Calculated properties

| Compound | Symmetry | Case | Theory | D(E) averaged from about 0.2 eV below to about 0.2 eV above E_F [states/eV per atom] |
|---|---|---|---|---|
| InSbSe3 | R3m | at 2 GPa | GGA-PBEsol | 0.402 |